LDA predicts that a film, in (110) orientation, of PtAl (about 13 Å thick, with gallium in place of the outermost aluminum) has a density of states within about 0.2 eV of the Fermi level of 0.382 states/eV per atom.
PBEsol gives the InGaS3 (11-20) surface in R3c, no. 161 (t_film = 6.4 Å) an electron affinity of 5.08 eV.
PBE+D3(BJ) gives SbVN2Cl2 in R3m, no. 160 a density of states within about 0.2 eV of the Fermi level of 0.403 states/eV per atom, a spin polarisation near the Fermi level of 24.14 % and a largest spin moment on one atom of 0.441 μB.
PBE+D3(BJ) predicts that neutral Li in an interstitial position in NbWS4 in P-6m2, no. 187 (cell size N_atoms = 24) (remark: doubtful) has a density of states within about 0.4 eV of the Fermi level of 0.284 states/eV per atom.
r²SCAN+D3(BJ) gives the Li2ClF (110) surface in P4/mmm, no. 123 (t_film = 11.9 Å) (remark: doubtful: the cells may differ in a second way, such as a distortion that only some of them made, so their differences needn't come from the stated change) an ionization energy of 7.86 eV.
r²SCAN gives Tl substituting for Hg in MnHg2S3 in I-4m2 (1 in 8) (remark: doubtful: it includes the strain energy of another functional's geometry) a substitution energy of 0.38 eV.
PBE predicts that the ordered In0.5Ga0.5P (11-20) surface in P3m1, no. 156 (t_film = 4.0 Å) has a surface energy of 0.44 J/m2.
PBE gives the (11-20) surface of La2Au2SnAs in P-6m2 (9.4 Å film) a mean distance to the nearest neighbour of 2.825 Å, a distance between the film's outermost nuclei of 7.907 Å and a shortest distance between two atoms of 2.506 Å.
HSEsol predicts that a N atom occupying an O lattice site (site 4 of 4) in ordered Ba0.5Sr0.5TiO3 in Amm2, no. 38 (8.33% N doping) (remark: doubtful) has a theoretical widest gap near the Fermi level of 1.632 eV. When Ba0.5Sr0.5TiO3 (alloy, Pm-3m) is measured, the optical gap is 3.05 eV (film, spin-coated at 5500 rpm on Si(100), annealed 850 C, reflectance Tauc plot).
PBE predicts that the ordered SrZr0.5Ti0.5O3 (100) surface in I4/m, no. 87 (t_film = 8.5 Å) has an ionization energy of 5.95 eV.
PBE gives the ordered In0.5Al0.5P0.5As0.5 (11-20) surface in R3m, no. 160 (t_film = 8.2 Å) a mean distance to the nearest neighbour of 2.451 Å, a distance between the film's outermost nuclei of 7.171 Å and a shortest distance between two atoms of 2.365 Å.
PBEsol gives the neutral N vacancy in GaN (cell size N_atoms = 36) a mean outward shift of the defect site's first shell of neighbours of -0.060 Å and a largest shift of a host atom of 0.063 Å.
r²SCAN+rVV10 gives Y3Sc4N7 in R3m, no. 160 a theoretical widest gap near the Fermi level of 0.339 eV and a theoretical gap between filled and empty levels of 0.339 eV.
vdW-DF-cx predicts that the (001) surface of InScAl2O6 in P21/c (5.1 Å film) (remark: doubtful: it includes the strain energy of another functional's geometry) has a surface energy of 1.31 J/m2.
PBE+D3(BJ) gives Hf2PS2Cl in Pm, no. 6 a shear modulus (Hill average) of 24.41 GPa and a Young's modulus (Hill average) of 59.50 GPa.
AM05 gives MgZn4CdO6 in P3m1 (remark: doubtful: it includes the strain energy of another functional's geometry) an energy of mixing from MgZn5O6 and MgCd5O6 in the P3m1 structure of 22.75 meV/atom.